crystal, symmetry, system, method, remark, surface energy σ [J/m2]
YNi4Ga2Al, R-3m, "(11-20) surface, 4.0 Å film", PET-OMat-S (machine-learned potential), -, 1.45
(110)-oriented tetragonal Zr5Fe4Co surface, P4/mmm, 8.8 Å film, r²SCAN+rVV10, doubtful: it includes the strain energy of another functional's geometry, 2.13
Mg2Pd2Ga3, C2/m, "(001) surface, 6.2 Å film", WC, doubtful: it includes the strain energy of another functional's geometry, 1.47
(100)-oriented orthorhombic B2NP surface, Pmn21, 4.3 Å film, DFT (r2SCAN), -, 0.77
(100)-oriented tetragonal SrMg2InGe surface, I4mm, 4.5 Å film, HSEsol, doubtful: it includes the strain energy of another functional's geometry, 0.86
TbAgTe2, P-421m, "(100) surface, 3.5 Å film", DFT (r2SCAN), not the ground state, 0.54
(10-10)-oriented trigonal Mg3IrCu2 surface, P-3m1, 7.6 Å film, hybrid DFT (HSE06), doubtful: it includes the strain energy of another functional's geometry, 1.40
Al5P4As, Cm, "(010) surface, 7.8 Å film", DFT (r2SCAN), -, 0.98
Nb3N2, R-3c, "(10-11) surface, 6.5 Å film", DFT (PBEsol), -, 2.73
(100)-oriented tetragonal La2Pd4P3 surface, I-4m2, 8.3 Å film, mBEEF, doubtful: it includes the strain energy of another functional's geometry, 1.21
Mg6Ir2Ag, P-3m1, "(11-20) surface, 6.8 Å film", DFT (LDA), doubtful: it includes the strain energy of another functional's geometry, 1.43
(001)-oriented orthorhombic MnFeGe surface, Pnma, 11.2 Å film, DFT (PBEsol), -, 2.10